RPBE at r2SCAN's lattice run on diamond cubic Si (Fd3̄m), Nᵢ, charge -1, C2 symmetry finished: mean distance from N to 2 Si neighbours (for the defect's N, 64-site cell, one k-point) = 1.669 Å
PBEsol at r2SCAN's lattice run on alpha-quartz SiO₂, N_O-S_O pair, charge 0, C1 symmetry finished: mean distance from N to 2 Si neighbours (for the defect's N) = 1.679 Å